Computed values

InGaAlN3 (space group Cm)
functional: RPBE
hole effective mass (harmonic mean over directions): 0.485 m_e

WSSe (space group P-6m2), +1.6% (0001) biaxial strain
functional: PET-MAD-S 1.6+D3(BJ) (machine-learned potential)
cell volume per atom: 19.8 Å³ per atom

SiGe (space group Cm), -0.8% biaxial strain in the (010) plane
functional: DFT (PBE)
distance from Si to its farthest first-shell neighbor: 2.425 Å
out-of-plane strain ε⊥ for the (010) orientation: 0.371 %

WTiO4 (space group Cmmm)
functional: CHGNet 0.3.0 (machine-learned potential)
remark: doubtful: it relaxed to a cell whose proportions differ from the given one's by over 8%; without LO-TO splitting
highest optical phonon frequency at Γ: 515 cm-1